DFT results

At the rev-vdW-DF2 level, NMe3 adsorbed on bare W(110) (coverage 0.88 per nm², intact) shows a shortest N_ads–W_surf bond distance of 2.42 angstrom.